Computed values

Task: estimate the HSE06 result for Y2HfZrZn12 (P-6m2) (remark: doubtful: it includes the strain energy of another functional's geometry).
Answer: ΔHf -0.3 eV/atom

Q: What does HSE06 give for the neutral silver self-interstitial in Ca6Ag16N (Im-3m) (pure-element reservoirs, 46-atom supercell) (remark: doubtful: it includes the strain energy of another functional's geometry)?
A: The energy of formation is 2.2 eV.

Q: What does HISS give for an antimony-for-nickel substitution (site 2 of 2) in α-nickel(II) molybdate (C2/m) (1 out of 4)?
A: The calculated energy separation between the highest filled and lowest empty states is 0.000 eV, the cell spin magnetic moment is 5 μB and the largest local magnetic moment (spin contribution) is 1.778 μB.

Task: estimate the HSE06 result for ZrMoO4(100) surface (Cmmm) (10.0 Å thick film).
Answer: calculated band gap 0.0 eV

Task: estimate the r2SCAN result for Ni6AgCu (P-1).
Answer: length of lattice vector a 3.568 Å, lattice parameter b 4.369 Å, c-axis lattice parameter 6.720 Å, mass density 9.497 g/cc, ⟨dNN⟩ 2.458 Å and average nearest-neighbor distance around Ag (CN = 12) 2.574 Å

Task: estimate the HSE12s+SOC result for YScRuAg(110) surface (P4mm) (4.7 Å thick film).
Answer: calculated band gap 0.0 eV

Task: estimate the r2SCAN result for the (010) surface of MnCu2Zn6 (C2/m) (5.7 Å film) (remark: not the ground state).
Answer: density of electronic states g(E) within roughly 0.2 eV on either side of the Fermi level 0.393 states/eV per atom, spin polarization ratio near the Fermi energy -17.91 % and largest local magnetic moment (spin contribution) 4.165 μB

Task: estimate the HSE06 result for a (101) slab of Ti2Pd (approx. thickness 12 Å, Bi instead of the outermost Ti).
Answer: calculated band gap 0.0 eV

Task: estimate the AM05 result for a manganese-for-cobalt substitution in TaCoCuAl (F-43m) (1 out of 8) (remark: doubtful: it includes the strain energy of another functional's geometry).
Answer: ΔE_sub 0.8 eV

Task: estimate the PET-OMat-S (machine-learned potential) result for Zn substituting for Cu in Cu2FeSnS4 (I-42m) (1 in 8) (remark: not the ground state).
Answer: ΔE_sub -0.5 eV

Q: What does r2SCAN give for the (11-20) surface of Cs4HgP2 (R-3m) (12.2 Å film)?
A: The calculated minimum direct band gap is 0.825 eV.

Task: estimate the HSE06 result for a neutral P vacancy in Ba4SnP (P4/mmm) (24-atom cell, from the pure elements) (remark: doubtful: it includes the strain energy of another functional's geometry).
Answer: energy of formation 3.4 eV

Task: estimate the PBEsol result for LaRu2Sb2(101) surface (I4/mmm) (12.3 Å thick film).
Answer: surface energy γ 1.4 J/m2

Q: What does r2SCAN give for YAuCuSi2(100) surface (I-4m2) (10.1 Å thick film)?
A: The density of electronic states g(E) within roughly 0.2 eV on either side of the Fermi level is 0.361 states/eV per atom.

Q: What does rMS-RPBEl give for AuHf (P4/nmm)?
A: The density of electronic states g(E) within roughly 0.2 eV on either side of the Fermi level is 0.487 states/eV per atom and the average Fermi velocity is 5.063 10⁵ m/s.

Task: estimate the r2SCAN result for IrRh2Zn(100) surface (I4/mmm) (3.8 Å thick film).
Answer: density of electronic states g(E) within roughly 0.2 eV on either side of the Fermi level 1.105 states/eV per atom

Task: estimate the HSE06 result for CdZn4Te5(100) surface (I-4) (9.7 Å thick film).
Answer: ⟨dNN⟩ 2.566 Å, z_max − z_min of the slab's atomic positions 9.681 Å and separation of the closest pair of atoms 2.459 Å

Q: What does PBEsol give for LaCu3Ge2 (P63/mmc)?
A: The ΔHf is -0.4 eV/atom.

Task: estimate the SCAN+rVV10 result for Ga6AlAs7 (I-4m2).
Answer: calculated largest Eg near the Fermi energy 0.872 eV and calculated energy separation between the highest filled and lowest empty states 0.872 eV

Q: What does r²SCAN+D3(BJ) give for a 2D form of AgP2BiSe6 (R-3) (2 ML)?
A: The ionisation energy is 5.7 eV.

Q: What does r2SCAN give for BaH4O2Br2(001) surface (C2/c) (15.2 Å thick film)?
A: The conduction band minimum below the vacuum level is 1.6 eV.

Task: estimate the MACE-MPA-0 (machine-learned potential) result for the (100) surface of FeRhCu2 (I-4m2) (5.5 Å film).
Answer: surface energy γ 1.7 J/m2

Q: What does HSE06 give for the (110) surface of Tl2GeF6 (Fm-3m) (9.0 Å film)?
A: The calculated minimum direct band gap is 5.965 eV.

Task: estimate the HSE06 result for a neutral vacancy on the titanium sublattice (14-fold site) in Ti3InO (Cmcm) (30 atoms per supercell).
Answer: density of electronic states g(E) within roughly 0.4 eV on either side of the Fermi level 0.478 states/eV per atom

Q: What does HSE06 give for a neutral vacancy on the tantalum sublattice in Ta2RuSi2 (C2/m) (pure-element reservoirs, 30-atom supercell) (remark: doubtful: it includes the strain energy of another functional's geometry)?
A: The energy of formation is 3.1 eV.

Q: What does PET-MAD-S 1.6 (machine-learned potential) give for MgCdZn2Te4 (P3m1) (remark: without LO-TO splitting)?
A: The highest Γ-point phonon frequency is 285 cm⁻¹.

Q: What does BLYP give for Cd substituting for Mg (next to 4 In and 8 Mg) in Mg6InAl (P4/mmm) (1 in 24)?
A: The density of electronic states g(E) within roughly 0.4 eV on either side of the Fermi level is 0.409 states/eV per atom.

Q: What does HSE06 give for Be2Zn4TeSe5 (Cm)?
A: The mass density is 5.032 g/cc, the ⟨dNN⟩ is 2.384 Å, the length of lattice vector a is 20.67 Å, the lattice parameter b is 3.960 Å, the c-axis lattice parameter is 6.852 Å and the conventional unit cell angle β is 109.3 °.

Task: estimate the TM result for Si4As3NO2 (P1).
Answer: median of the optical transition energies 4.762 eV

Task: estimate the r2SCAN result for a neutral vacancy on the selenium sublattice in Y4TeSe2 (R-3m) (pure-element reservoirs, 28-atom supercell).
Answer: energy of formation 4.6 eV

Task: estimate the r²SCAN+SOC result for V7Sn (I4/mmm).
Answer: density of electronic states g(E) within roughly 0.2 eV on either side of the Fermi level 1.168 states/eV per atom

Task: estimate the EAM (force field) result for MgPd2Ag6 (C2/m).
Answer: K0 101 GPa